formula, space group, functional, calculated band gap [eV]
V2FeAg3O8, C2/c, DFT-HSE06, 3.01